Simulation summary

With rev-vdW-DF2, we obtain for H2 adsorbed on Al-terminated Al3Ta(110) precovered with 17.2 Al per nm² (1.4 nm² cell) (remark: a stray imaginary mode, so a lower structure may lie near) an internal H-H bond length of the adsorbate of 0.75 Å.
Calculations on O_i point defect near the interface of a-HfO2 on a-In3GaZn2O8 (at a depth of 5.9 Å in amorphous HfO2 from interface 1, bonded to 2 Hf + 1 O for q = +2 and to 3 Hf for q = -2) with hybrid DFT (HSE06) (remark: one site in one model; includes a wider rearrangement of the stack; the defect moves or rebonds away from this site; not converged with the cell's size; its depth differs with its charge; this method missed its lab check) yield a 0/-2 CTL referenced to the VBM of amorphous In3GaZn2O8 of 1.47 eV and a conduction band minimum of amorphous In3GaZn2O8 minus the (0/-2) charge transition level of 0.79 eV.
With r2SCAN ΔSCF, we obtain for a Zn atom (with a share of the trapped electrons; neighbours O at 1.97, 2.00 and 2.10 Å; nearest metal In at 2.54 Å; 1.42 Å from the defect) at an O vacancy (charge 0; the missing O was bonded to 2 In, 1 Ga and 1 Zn; nearest metals Zn at 1.4 Å, In at 1.8 Å, In at 2.3 Å, Ga at 2.7 Å and Ga at 3.8 Å) in amorphous oxide with a metal composition of In:Ga:Zn = 2:3:1 (remark: not checked against measurements; a learned potential made the glass) a Zn 2p binding energy relative to the average for zinc in the defect-free film of 0.33 eV.
With LAK on r2SCAN geometries, we obtain for an H atom (of a hydroxyl; nearest O at 0.975 and 1.98 Å; its O has In at 2.18 Å (which has 6 O), In at 2.29 Å (6 O), In at 2.56 Å (6 O)) at interstitial H (charge +1; as a hydroxyl; nearest metals Zn at 2.5 Å, In at 2.6 Å, In at 2.7 Å, In at 2.9 Å and In at 3.1 Å) in amorphous InZnO_x (In/Zn = 5/1) (remark: such values missed their lab check, which had only other elements; a learned potential made the glass) a ²H quadrupole coupling constant C_Q of 0.264 MHz and a quadrupolar asymmetry parameter η_Q of 0.01.
Calculations on the band of the rock of CH3 bonded to C (mixed with the wag of CH2 bonded to C and Zn; the 2nd highest in wavenumber of 3 such; one mode per cell) at the reacting site before the step ZnEt* → Zn* + Et* (earlier: ZnEt2 dissociates at its bond to Et) on clean Ir(111) (cell area 1.0 nm²) with rev-vdW-DF2 (remark: such values missed their lab check in r2SCAN+rVV10) yield a harmonic wavenumber of 1105 cm-1.
With G0W0@ωB97X-D3(BJ)//ωB97X-D3(BJ), we obtain for gaseous TaO(OH)(OtBu)2 (name: bis(tert-butoxo)(hydroxo)oxotantalum) (remark: not checked against measurements) an E_B of occupied level 7 (numbered from the HOMO, degenerate levels grouped) of 12.7 eV, an E_B of occupied level 8 (numbered from the HOMO, degenerate levels grouped) of 12.9 eV, an E_B of occupied level 9 (numbered from the HOMO, degenerate levels grouped) of 13.0 eV, an E_B of occupied level 10 (numbered from the HOMO, degenerate levels grouped) of 13.2 eV, an E_B of occupied level 11 (numbered from the HOMO, degenerate levels grouped) of 13.5 eV and an E_B of occupied level 12 (numbered from the HOMO, degenerate levels grouped) of 14.2 eV.
Calculations on a Ga atom (bonded to 4 O; 3.93 Å from the defect) at interstitial H (charge -1; as H on metal; nearest metals Ga at 1.5 Å, Zn at 2.2 Å, Ga at 2.7 Å, Ga at 3.2 Å and Zn at 3.7 Å) in amorphous GaZnO_x (Ga/Zn = 2/1) with LAK on r2SCAN geometries (remark: such values missed their lab check; a learned potential made the glass; usually not the lowest form at this charge) yield a quadrupole interaction constant C_Q of the ⁷¹Ga nucleus of 16.7 MHz.
With rev-vdW-DF2, we obtain for the reaction NiCp(NO)* → Ni(NO)* + (Cp)* on Ni-terminated δ-Ni2Si(100) (axes b < a < c) precovered with 22.9 Ni per nm² (1.05 nm² cell) (remark: the saddle has no imaginary mode on a rigid slab) a nickel-carbon distance in the activated complex (bond being broken) of 2.28 Å, a net Bader charge of the adsorbate at the transition state of -0.62 e and a zero-point vibrational energy correction to the forward reaction barrier of -0.03 eV.
Calculations on gaseous SiF3(dmae) (name: (2-dimethylaminoethoxy)trifluorosilane) with binary-encounter-Bethe (BEB) theory on G0W0 levels//ωB97X-D3(BJ) (remark: this method missed its lab check) yield a total electron-impact ionization cross section at the peak of 19.9 Å².
With optB86b-vdW on r2SCAN geometries, we obtain for tin diffusing by the vacancy mechanism in Ni2Al3 in P-3m1 (starting from Sn_Ni + V_Ni, lowest-energy pair with Sn moved to the Al site) (remark: not checked against measurements; an upper bound; activation energies built on it missed their lab check) an in-plane migration barrier, (001) plane of 2.48 eV, an upper bound on the migration barrier for three-dimensional diffusion of 2.80 eV and a highest saddle-point energy for solute jumps, relative to the most stable solute–vacancy pair of 1.93 eV.
Calculations on cleavage along the (10-10) plane of MoC in P-6m2 (structure type: WC, bulk layer spacing at the cut: 1.68 Å, terminations of the two faces: C/Mo) with RPBE on rescaled r2SCAN geometries (remark: not checked against measurements) yield an ideal work of separation to form two surfaces relaxed with (1×1) periodicity of 5.62 J/m2, an unrelaxed work of separation (both surfaces combined) of 6.69 J/m2 and a rigid-block cohesive strength estimated at the separation of maximum traction in r2SCAN of 53.1 GPa.
With harmonic transition-state theory on optB88-vdW//rev-vdW-DF2, we obtain for the reaction Ru(PhEt)(chd)* + O* → Ru(cyclo[CH2CHCHCHCHCH])(PhEt)* + OH* on Ru(10-11) (PhEt: ethylbenzene, chd: 1,3-cyclohexadiene) (remark: the same calculation in rev-vdW-DF2 missed its lab check on barriers; an adsorbed state has a lower form, perhaps behind a barrier; a lower path, on which other bonds change too, may exist) a log10 of the forward reaction rate per site in s⁻¹ at unit coverages and 200 °C of -7.3, a log10 of the forward reaction rate per site in s⁻¹ at unit coverages and 300 °C of -3.7 and a log10 of the forward reaction rate per site in s⁻¹ at unit coverages and 400 °C of -1.1.
With DFT (r2SCAN), we obtain for a Ga atom (bonded to 4 O; to 5 O without the defect; 2.07 Å from the defect) at an O vacancy with one H 4.3 Å away (charge +1; as H on metal; the missing O was bonded to 3 Ga and 1 Zn; the metals nearest to the vacant site are Ga at 2.1 Å, Zn at 2.2 Å, Ga at 2.4 Å, Ga at 2.5 Å and Ga at 3.1 Å) in amorphous InGaZnO4 of low density (5.53 g/cm³) (remark: such values missed their lab check; a learned potential made the glass; the structure isn't a minimum in HSE06) a quadrupole interaction constant C_Q of the ⁷¹Ga nucleus of -11.5 MHz and a quadrupolar asymmetry parameter η_Q of 0.33.
Calculations on the second transition state in the aqueous cleavage of the Si-O bond of SiF3-OGa(OH)2(H2O) (a cluster model of a silicate of Ga) by acid hydrolysis with H3O⁺ (3 further explicit waters, etchant at 1 mol/L, associative path; at this point: H transfer) with ωB97M-V/SMD//B3LYP-D4 yield a bond order (Wiberg) of the Si–O linkage to the departing fragment of 0.81, an IAO partial charge of the central Si of 2.00 e and an IAO-derived partial atomic charge on the O being displaced of -1.04 e.
Calculations on a gallium-for-silicon substitution next to an interstitial copper atom in α-quartz SiO2 in P3221 (charge +1, spin 1/2, about C1 symmetry, nucleus: Cu with 4 O at 1.85 to 2.37 Å, part of the defect and with the most spin) with hybrid DFT (HSE06) (remark: not checked against measurements) yield a nuclear quadrupole coupling constant e²qQ/h of ⁶³Cu of 75.9 MHz and an electric field gradient asymmetry parameter of 0.59.
With r2SCAN on HSE06 geometries, we obtain for an osmium-for-zinc substitution in wurtzite ZnO in P63mc (charge +3, spin 1/2, about Cs symmetry, nucleus: O with 1 Os at 1.85 Å and 3 Zn at 2.12 to 2.19 Å, 1.85 Å from the atom with the most spin, mean of 2 alike) (remark: in a test radical the isotropic part was over 25% off the all-electron value) an isotropic ¹⁷O hyperfine constant A_iso of -4.29 MHz and an anisotropic ¹⁷O hyperfine coupling constant b (A∥ = a + 2b) of -5.71 MHz.
With optB88-vdW//rev-vdW-DF2, we obtain for Al(CH3)3 adsorbed on Rh(211) precovered with 7.5 CH3 per nm² (1.07 nm² cell) (remark: the same calculation in rev-vdW-DF2 missed its lab check on clean surfaces; an adsorbed state may be short-lived; it may split as it lands; it binds differently on the clean surface) a coverage-induced change in adsorption energy from the clean surface (positive if weaker) of 1.62 eV.
With LAK on r2SCAN geometries, we obtain for an O atom (bonded to 3 Ga; 3.58 Å from the defect) at interstitial H (charge +1; as a hydroxyl; nearest metals Ga at 2.4 Å, Ga at 2.6 Å, Ga at 2.7 Å, In at 2.8 Å and In at 2.9 Å) in amorphous InGaO_x (In/Ga = 1/5) (remark: such values missed their lab check; a learned potential made the glass) a ¹⁷O NMR quadrupolar coupling parameter C_Q of 4.98 MHz.
With DFT (PBEsol), we obtain for the band of the torsion of OH2 bonded to Al (mixed with the Al-O stretch of OH bonded to Al; one mode per cell) on AlN(0001) with H2O on one quarter of the topmost Al atoms and OH on all the others (cell area 1.0 nm²) (remark: the slab has an unscreened polarization field) a harmonic wavenumber of 799 cm-1.
With r2SCAN+rVV10 on rescaled r2SCAN geometries, we obtain for one B atom captured by the Pt monovacancy in PtAl2 in Fm-3m (remark: not checked against measurements; the lowest interstitial has a host atom off its site, which may take a high barrier to reach; in the undisturbed crystal it would dissolve less, bind to vacancies much more strongly and perhaps move faster) a log10 of the vacancy-to-host-atom ratio at which half of the boron is trapped at 100 °C of -34.4, a log10 of the vacancy-to-host-atom ratio at which half of the boron is trapped at 400 °C of -18.9 and a log10 of the vacancy-to-host-atom ratio at which half of the boron is trapped at 800 °C of -11.8.
Calculations on the etch step CCl4(g) → CCl3 (near the surface, with no covalent bond to it) + Cl (on 1 W), where the CCl3 is held as a cation (CCl4 breaking its C-Cl bond) on bare monoclinic WO3(001) (1.08 nm² cell) with HSE06-D3(BJ)//r2SCAN+rVV10 (remark: not checked against measurements) yield an initial-state adsorption energy E_ads (negative values indicate binding) of -0.60 eV and a reaction energy relative to the separated reactants of 0.65 eV.
With PBE0-D3(BJ)//ωB97X-D3(BJ), we obtain for the gas-phase reaction Sn(CH3O)Cl3 + CH3OH → Sn(CH3O)2Cl2 + HCl (remark: the same calculation in ωB97M-V missed its lab check on activation energies; the saddle lies below the separated products) an enthalpic barrier at 298 K from infinitely separated reactants along the singlet reaction path of 36.2 kJ mol⁻¹.
With r2SCAN ΔSCF on r2SCAN+rVV10 geometries, we obtain for a Hf atom (bonded to 4 F, and to 3 N of the surface) of intact adsorbed HfF4 on NH/TiN(111) (1 ML, bulk-continuation N sites) (1.08 nm⁻² coverage) (remark: its lab check passed, but had no case like this; an idealized termination; its calibration, in a metal, may not carry over; less sure for a transition metal in a compound) a Hf 4f7/2 BE (vs. E_F, one-point calibration to experiment) of 16.42 eV.
Calculations on an adsorbed 3-atom Nb cluster on the bare NiSi(010) surface, indexed in Pnma with the shortest axis as b (most stable structure found, including reactions with the surface) with r2SCAN+rVV10 (remark: this method missed its lab check; may include a change of the surface itself; it reacts with the surface, and a lower structure may well be missing; the thin slab distorts; the surface is metastable, as it has a lower form) yield an energy gain per atom on clustering of isolated adatoms (positive if clustering is favourable) of 0.39 eV, a formation energy per atom relative to the bulk metal of -0.23 eV and a cohesive energy per atom of the adsorbed cluster, including its bonding to the surface, vs. free atoms (positive = bound) of 6.99 eV.